First-principles data

crystal & space group & system & method & remark & pair interaction energy E$_{int}$ (negative values indicate attraction) [eV] \\
\hline
Nb$_2$CuLi$_5$S$_8$ & P1 & short dopant–dopant distance & r2SCAN+D3(BJ) & - & -0.002 \\
Sc9Al9S2N16 & Cm & middle pair & DFT-LDA & doubtful: it includes the strain energy of another functional's geometry & -1.734 \\
Si$_6$CN$_7$ & Pm & short dopant–dopant distance & SevenNet-l3i5 (machine-learned potential) & - & -0.282 \\
Ag$_8$Br$_2$SI$_5$ & P3m1 & large pair separation & PET-OMat-S (machine-learned potential) & - & 0.253 \\